DFT results

Formula & System & Theory & Remark & O–O bond length [Å] & Bonded O–C distance [Å] & Perpendicular height above the outermost heavy atom of the adsorbate-free substrate [Å] \\
\hline
(101) face of alpha-cristobalite SiO2 carrying 4.9 hydroxyls per square nanometre as single silanols & O atom (in C4H12NO3Si; bonded to O and C) of the adsorbed product of the step O-SiMe2(NMe2)* + O3 → O-SiMe(NMe2)(OOOMe)* (earlier: SiMe2(NMe2)2 binds at O-H and loses NMe2 as HNMe2), surface coverage 0.61 nm⁻² & r²SCAN+rVV10 & the product may have lower forms & 1.39 & 1.43 & 2.7 \\